DFT results

We ran HSE06 on CoPd4In3 in P2/m, monoclinic ((001) in-plane biaxial strain of +0.8%) and found that its DOS within ~0.4 eV of EF is 0.267 states/eV per atom and its maximum site-projected spin moment is 1.988 Bohr magnetons.

When TaRuCo2 in P4/mmm, tetragonal (uniaxially strained by -1.2% along [100]) is calculated with PET-OMAD-S (machine-learned potential), the V/N is 12.5 Å3/atom.

We ran vdW-DF2 on MgTiCdGa in Pmmm, orthorhombic ((010) in-plane biaxial strain of -0.5%) and found that its calculated band gap Eg is 0.00 eV.

We ran evGW0@PBEsol on KCN5O2 in Cc, monoclinic and found that its calculated band gap Eg is 6.85 eV.

When CuAsN2 in I-42d, tetragonal is calculated with PBEsol+D3, the calculated band gap Eg is 0.00 eV.

We ran HSE06+D3 on AsSeBr in P63mc and found that its elastic constant C33 is 20.68 GPa, its elastic constant C44 is 5.19 GPa and its isotropic Poisson ratio (VRH) is 0.258.

We ran r2SCAN on Mg2Pt10As3P in C2, monoclinic and found that its DOS within ~0.4 eV of EF is 0.442 states/eV per atom.

When VNi5As in P4/mmm, tetragonal is calculated with r2SCAN, the DOS within ~0.2 eV of EF is 0.777 states/eV per atom, the spin polarization near the Fermi level is 47.67 %, the maximum site-projected spin moment is 1.027 Bohr magnetons and the M_orb for the most magnetic atomic species is 0.000 Bohr magnetons.